Crystal; Symmetry; Theory; Atomic volume [Å^3/atom]
Sc5Co6Al; Cmmm; r2SCAN meta-GGA; 14.7
AcAgOS; P4/nmm, no. 129; r2SCAN meta-GGA; 20.1